the aqueous reaction H2SO4 + In(OH)2(OIn(OH)2(H2O))(H2O) → S(O)2(OH)(OIn(OH)2(H2O)) + In(OH)3(H2O), undissociated molecules at 1 mol/L in pure water, no explicit solvent by ωB97M-V/SMD//B3LYP-D4 (remark: checked against only a few measurements) -> Gibbs energy of reaction at 25 °C -54.8 kJ/mol, electronic energy of reaction -48.9 kJ/mol
aqueous reaction with reactants HCl and SiF(NH$_{2}$)$_{2}$(NHSiH$_{3}$) and products SiH$_{3}$(NH$_{2}$) and SiFCl(NH$_{2}$)$_{2}$, in pure water, 1 M undissociated molecules, continuum solvation only by r2SCAN-D4/SMD//B3LYP-D4 (remark: checked against only a few measurements) -> Gibbs energy of reaction at 25 °C -35.5 kJ/mol
reaction between SiF$_{3}$(OSiH$_{3}$) and H$_{3}$PO$_{4}$ in aqueous solution giving SiF$_{3}$(OP(O)(OH)$_{2}$) and SiH$_{3}$(OH), in pure water, 1 M undissociated molecules, continuum solvation only by PBE0-D3(BJ)/SMD//B3LYP-D4 (remark: checked against only a few measurements) -> Gibbs energy of reaction at 25 °C 25.7 kJ/mol
aqueous reaction with reactants HOCl and SiH$_{2}$(SiH$_{3}$)$_{2}$ and products HCl and SiH$_{2}$(SiH$_{3}$)(OSiH$_{3}$), in pure water, 1 M undissociated molecules, continuum solvation only by ωB97M-V/SMD//B3LYP-D4 (remark: checked against only a few measurements) -> Gibbs energy of reaction at 25 °C -405.2 kJ/mol, electronic energy of reaction -410.5 kJ/mol
aqueous reaction NH3 + Ga(OH)2(NHGa(OH)2(H2O))(H2O) → Ga(OH)2(NH2)(H2O) + Ga(OH)2(NH2)(H2O), in pure water, 1 M undissociated molecules, continuum solvation only by LC-ωPBE-D3(BJ)/SMD//B3LYP-D4 (remark: checked against only a few measurements) -> Gibbs energy of reaction at 25 °C -55.7 kJ/mol
the aqueous reaction H2O2 + H14OSi9 (SMILES O[Si]12[SiH2][SiH]3[SiH2][SiH]([SiH2][SiH]1[SiH2]3)[SiH2]2) → H2O + H14O2Si9 (SMILES O[Si]12O[SiH]3[SiH2][SiH]([SiH2][SiH]([SiH2]3)[SiH2]1)[SiH2]2), undissociated molecules at 1 mol/L in pure water, no explicit solvent by r2SCAN-D4/SMD//B3LYP-D4 (remark: checked against only a few measurements) -> Gibbs energy of reaction at 25 °C -496.3 kJ/mol
H$_{3}$PO$_{4}$ + Si(OH)$_{3}$(OSiH$_{3}$) → H$_{2}$O + Si(OH)$_{2}$(OSiH$_{3}$)(OP(O)(OH)$_{2}$) in aqueous solution, in pure water, 1 M undissociated molecules, continuum solvation only by DLPNO-CCSD(T)/CBS//B3LYP-D4 plus ωB97M-V/SMD solvation (remark: checked against only a few measurements) -> Gibbs energy of reaction at 25 °C 7.2 kJ/mol
aqueous reaction with reactants SiH$_{2}$F(SiH$_{3}$) and H$_{2}$O$_{2}$ and products SiH$_{2}$F(OSiH$_{3}$) and H$_{2}$O, in pure water, 1 M undissociated molecules, continuum solvation only by DLPNO-CCSD(T)/CBS//B3LYP-D4 plus ωB97M-V/SMD solvation (remark: checked against only a few measurements) -> Gibbs energy of reaction at 25 °C -546.3 kJ/mol